Formula; Symmetry; Functional; Remark; Result
As2NiSrV; I-4m2, #119; MACE-MPA-0 (machine-learned potential); -; "C44 23.62 GPa; Poisson's ratio (Voigt–Reuss–Hill average) 0.300; v_L (polycrystal) 4.091 km s⁻¹; aggregate shear-wave velocity V_S 2.188 km s⁻¹; Debye characteristic temperature from elastic data 268.2 K"
AlCHf2In; P4/mmm, #123; PET-OMAD-S (machine-learned potential); -; "C44 78.18 GPa; Poisson's ratio (Voigt–Reuss–Hill average) 0.287; v_L (polycrystal) 4.755 km s⁻¹; aggregate shear-wave velocity V_S 2.600 km s⁻¹; Debye characteristic temperature from elastic data 338.8 K"
InRuZr2; P4/mmm, #123; PET-MAD-S 1.6 (machine-learned potential); -; "C44 25.30 GPa; Poisson's ratio (Voigt–Reuss–Hill average) 0.353; v_L (polycrystal) 4.160 km s⁻¹; aggregate shear-wave velocity V_S 1.981 km s⁻¹; Debye characteristic temperature from elastic data 243.9 K"
lithium aluminum disulfide; P-3m1, #164; PET-MAD-S 1.6 (machine-learned potential); -; "C44 27.00 GPa; Poisson's ratio (Voigt–Reuss–Hill average) 0.233; v_L (polycrystal) 6.969 km s⁻¹; aggregate shear-wave velocity V_S 4.113 km s⁻¹; Debye characteristic temperature from elastic data 539.2 K"
Ir2RuW; I4/mmm, #139; MACE-MPA-0 (machine-learned potential); -; "C44 279.5 GPa; Poisson's ratio (Voigt–Reuss–Hill average) 0.242; v_L (polycrystal) 6.072 km s⁻¹; aggregate shear-wave velocity V_S 3.542 km s⁻¹; Debye characteristic temperature from elastic data 477.2 K"
Ca2F7K3; I4/mmm, #139; PET-MAD-S 1.6 (machine-learned potential); -; "C44 16.75 GPa; Poisson's ratio (Voigt–Reuss–Hill average) 0.273; v_L (polycrystal) 5.585 km s⁻¹; aggregate shear-wave velocity V_S 3.120 km s⁻¹; Debye characteristic temperature from elastic data 396.1 K"
titanium orthosilicate; I4_1md, #109; MACE-MPA-0 (machine-learned potential); -; "C44 156.0 GPa; maximum zone-centre phonon frequency ω_max of the modelled cell 859.2 cm-1; Poisson's ratio (Voigt–Reuss–Hill average) 0.258; v_L (polycrystal) 10.19 km s⁻¹; aggregate shear-wave velocity V_S 5.819 km s⁻¹; Debye characteristic temperature from elastic data 915.0 K"
Ag2CdGeSe4; I-4, #82; DFT (PBEsol); -; "C44 19.77 GPa; maximum zone-centre phonon frequency ω_max of the modelled cell 250.8 cm-1; Poisson's ratio (Voigt–Reuss–Hill average) 0.380; v_L (polycrystal) 3.614 km s⁻¹; aggregate shear-wave velocity V_S 1.593 km s⁻¹; Debye characteristic temperature from elastic data 181.4 K"
Ca2Zn2GeSn; P-6m2; PET-OMat-S (machine-learned potential); -; "C44 34.06 GPa; Poisson's ratio (Voigt–Reuss–Hill average) 0.188; v_L (polycrystal) 4.397 km s⁻¹; aggregate shear-wave velocity V_S 2.727 km s⁻¹; Debye characteristic temperature from elastic data 313.1 K"
Ga3MnRu4; R-3m, #166; PET-OMat-S (machine-learned potential); not the ground state; "C44 86.91 GPa; Poisson's ratio (Voigt–Reuss–Hill average) 0.289; v_L (polycrystal) 5.656 km s⁻¹; aggregate shear-wave velocity V_S 3.080 km s⁻¹; Debye characteristic temperature from elastic data 427.5 K"
PbPtZr; F-43m, #216; DFT-LDA; -; "C44 66.05 GPa; Poisson's ratio (Voigt–Reuss–Hill average) 0.318; v_L (polycrystal) 4.221 km s⁻¹; aggregate shear-wave velocity V_S 2.183 km s⁻¹; Debye characteristic temperature from elastic data 261.4 K"
FH3K4; I4/mmm, #139; PET-MAD-S 1.6 (machine-learned potential); -; "C44 10.20 GPa; Poisson's ratio (Voigt–Reuss–Hill average) 0.207; v_L (polycrystal) 4.523 km s⁻¹; aggregate shear-wave velocity V_S 2.749 km s⁻¹; Debye characteristic temperature from elastic data 327.1 K"
Ga5As4Sb; R3m; DFT (PBEsol); -; "C44 34.81 GPa; Poisson's ratio (Voigt–Reuss–Hill average) 0.251; empirically predicted hardness H_V 5.771 GPa; v_L (polycrystal) 4.630 km s⁻¹; aggregate shear-wave velocity V_S 2.668 km s⁻¹; Debye characteristic temperature from elastic data 306.6 K"
In2N4ScY; R-3m, #166; MACE-MPA-0 (machine-learned potential); -; "C44 64.93 GPa; Poisson's ratio (Voigt–Reuss–Hill average) 0.265; v_L (polycrystal) 5.953 km s⁻¹; aggregate shear-wave velocity V_S 3.366 km s⁻¹; Debye characteristic temperature from elastic data 473.3 K"
AuBa2Cu; P6_3/mmc, #194; PET-OMAD-S (machine-learned potential); -; "C44 25.08 GPa; maximum zone-centre phonon frequency ω_max of the modelled cell 185.4 cm-1; mixing enthalpy with respect to P63/mmc BaCu and P63/mmc BaAu -44.66 meV atom⁻¹; Poisson's ratio (Voigt–Reuss–Hill average) 0.150; v_L (polycrystal) 2.919 km s⁻¹; aggregate shear-wave velocity V_S 1.873 km s⁻¹"
HfZr4WN6; P3m1; PET-MAD-S 1.6 (machine-learned potential); -; "C44 139.0 GPa; Poisson's ratio (Voigt–Reuss–Hill average) 0.228; v_L (polycrystal) 6.766 km s⁻¹; aggregate shear-wave velocity V_S 4.019 km s⁻¹; Debye characteristic temperature from elastic data 586.0 K"
Hf5Zn; P-62m, #189; PET-MAD-S 1.6 (machine-learned potential); -; "C44 43.21 GPa; Poisson's ratio (Voigt–Reuss–Hill average) 0.297; v_L (polycrystal) 3.418 km s⁻¹; aggregate shear-wave velocity V_S 1.837 km s⁻¹; Debye characteristic temperature from elastic data 221.5 K"
GaInSSe; R3m; DFT (PBEsol); -; "C44 23.57 GPa; Poisson's ratio (Voigt–Reuss–Hill average) 0.303; v_L (polycrystal) 3.818 km s⁻¹; aggregate shear-wave velocity V_S 2.029 km s⁻¹; Debye characteristic temperature from elastic data 243.7 K"
Be3CdS3Se; R3m, #160; PET-MAD-S 1.6+D3(BJ) (machine-learned potential); -; "C44 33.23 GPa; Poisson's ratio (Voigt–Reuss–Hill average) 0.279; v_L (polycrystal) 5.900 km s⁻¹; aggregate shear-wave velocity V_S 3.267 km s⁻¹; Debye characteristic temperature from elastic data 420.7 K"
P3SeY4; I4/mmm, #139; SevenNet-0 (machine-learned potential); -; "C44 32.69 GPa; Poisson's ratio (Voigt–Reuss–Hill average) 0.279; v_L (polycrystal) 5.552 km s⁻¹; aggregate shear-wave velocity V_S 3.075 km s⁻¹; Debye characteristic temperature from elastic data 357.3 K"
NbMo4Pt2Cu; P-4m2; MACE-MPA-0 (machine-learned potential); -; "C44 31.95 GPa; Poisson's ratio (Voigt–Reuss–Hill average) 0.395; v_L (polycrystal) 4.889 km s⁻¹; aggregate shear-wave velocity V_S 2.039 km s⁻¹; Debye characteristic temperature from elastic data 274.2 K"
Cu2In2SbSn; P-4m2, #115; MACE-MPA-0 (machine-learned potential); -; "C44 10.17 GPa; Poisson's ratio (Voigt–Reuss–Hill average) 0.390; v_L (polycrystal) 3.160 km s⁻¹; aggregate shear-wave velocity V_S 1.344 km s⁻¹; Debye characteristic temperature from elastic data 159.2 K"
CsIrS2; R-3m, #166; SevenNet-l3i5 (machine-learned potential); -; "C44 22.22 GPa; Poisson's ratio (Voigt–Reuss–Hill average) 0.333; v_L (polycrystal) 4.077 km s⁻¹; aggregate shear-wave velocity V_S 2.041 km s⁻¹; Debye characteristic temperature from elastic data 239.2 K"
Al2Bi2Sr; P6_3/mmc, #194; DFT (PBEsol); -; "C44 23.17 GPa; Poisson's ratio (Voigt–Reuss–Hill average) 0.261; v_L (polycrystal) 3.485 km s⁻¹; aggregate shear-wave velocity V_S 1.982 km s⁻¹; Debye characteristic temperature from elastic data 207.5 K"
CdThF6; Fm-3m; DFT (PBEsol); -; "C44 6.63 GPa; Poisson's ratio (Voigt–Reuss–Hill average) 0.362"
AlLuO6Y2; R-3, #148; PET-OMat-S (machine-learned potential); -; "C44 54.60 GPa; Poisson's ratio (Voigt–Reuss–Hill average) 0.271; v_L (polycrystal) 6.009 km s⁻¹; aggregate shear-wave velocity V_S 3.368 km s⁻¹; Debye characteristic temperature from elastic data 483.4 K"
NPdTi2; R-3m, #166; PET-OMat-S (machine-learned potential); -; "C44 58.40 GPa; Poisson's ratio (Voigt–Reuss–Hill average) 0.297; v_L (polycrystal) 6.393 km s⁻¹; aggregate shear-wave velocity V_S 3.437 km s⁻¹; Debye characteristic temperature from elastic data 487.3 K"
PtAg5; P-62m; PET-OMat-S (machine-learned potential); -; "C44 25.50 GPa; Poisson's ratio (Voigt–Reuss–Hill average) 0.372; v_L (polycrystal) 3.536 km s⁻¹; aggregate shear-wave velocity V_S 1.597 km s⁻¹; Debye characteristic temperature from elastic data 207.1 K"
CoWN2; P63mc; PET-OMat-S (machine-learned potential); not the ground state; "C44 56.49 GPa; Poisson's ratio (Voigt–Reuss–Hill average) 0.311; v_L (polycrystal) 6.059 km s⁻¹; aggregate shear-wave velocity V_S 3.170 km s⁻¹; Debye characteristic temperature from elastic data 483.2 K"
Ti2Pt2GeSi; R3m; SevenNet-0 (machine-learned potential); -; "C44 18.67 GPa; Poisson's ratio (Voigt–Reuss–Hill average) 0.435; v_L (polycrystal) 4.371 km s⁻¹; aggregate shear-wave velocity V_S 1.485 km s⁻¹; Debye characteristic temperature from elastic data 193.5 K"
Ba2P; Fm-3m; DFT (PBEsol); -; "C44 6.72 GPa; Poisson's ratio (Voigt–Reuss–Hill average) 0.348; v_L (polycrystal) 3.173 km s⁻¹; aggregate shear-wave velocity V_S 1.530 km s⁻¹; Debye characteristic temperature from elastic data 155.3 K"
Br6CdInRb; P312, #149; SevenNet-l3i5 (machine-learned potential); -; "C44 4.45 GPa; Poisson's ratio (Voigt–Reuss–Hill average) 0.316; v_L (polycrystal) 2.182 km s⁻¹; aggregate shear-wave velocity V_S 1.131 km s⁻¹; Debye characteristic temperature from elastic data 111.4 K"